Calculated properties

| formula | symmetry | case | method | calculated lowest direct bandgap [eV] | measured |
|---|---|---|---|---|---|
| Rb(H2SeO3)(HSeO3) | P212121 | on the r2SCAN structure | G0W0 from r²SCAN | 7.23 | optical gap 4.84 eV (single crystal, 293 K, optical absorption edge) |
| chalcopyrite ZnGeAs2 | I-42d, no. 122 | - | DFT-HSE06 | 0.98 | band gap 1.16 eV (chalcopyrite) |